When Se substituting for N in Ga2AsN (space group P-4m2) (1 in 8) is calculated with DFT-PBEsol, the calculated electronic gap between occupied and empty levels is 0.000 eV.

We ran DFT (LDA) on a neutral native W interstitial (W_i) in 2H-WSSe (space group #186) (24-atom cell, from the pure elements) (remark: doubtful: it includes the strain energy of another functional's geometry) and found that its defect formation energy is 3.95 eV.

We ran DFT-PBEsol on In4Te5S (space group Cm) and found that its Hill-averaged shear modulus GH is 12.23 GPa, its isotropic Young's modulus in the Voigt–Reuss–Hill (VRH) scheme is 30.90 GPa, its largest normal-mode wavenumber at the simulation cell's Brillouin-zone center is 317.5 cm-1, its energy of mixing ΔE_mix (reference states: In2S3 and In2Te3, both in space group Imm2) is 9.904 meV atom⁻¹, its Hill-averaged Poisson ratio is 0.263 and its longitudinal sound velocity vl (polycrystalline) is 2.624 km/s.

We ran DFT-PBEsol on Ga on the Co site (Ga_Co) in MnCoB4 (space group #25) (1 in 4) and found that its density of states within about 0.4 eV of the Fermi energy is 0.383 states/eV per atom.

We ran DFT-PBEsol on a neutral Al-on-P antisite defect (Al_P) (site 3 of 3) in Ga4Al2P3As3 (space group #156) (36-atom cell) (remark: doubtful: the moment doesn't fit the electron count, so bands are partly filled on this k-mesh) and found that its calculated width of the largest electronic gap close to EF is 0.393 eV and its calculated electronic gap between occupied and empty levels is 0.000 eV.

When neutral H at an interstitial site (H_i) in InAlS3 (space group #161) (30-atom cell, from the pure elements) is calculated with PET-OMAD-S+D3(BJ) (machine-learned potential), the defect formation energy is 0.70 eV.

We ran DFT (LDA) on B on the Si site (B_Si) (site 10 of 11) in GeSi15 (space group #38) (1 in 30) (remark: doubtful: it includes the strain energy of another functional's geometry) and found that its ΔE_sub is 0.80 eV.

Experimentally, TiO2 (anatase, I41/amd) has a band gap of 3.2 eV (bulk value). We ran PBEsol+U on titanium dioxide (TiO2) (space group #137) and found that its calculated bandgap energy is 2.63 eV.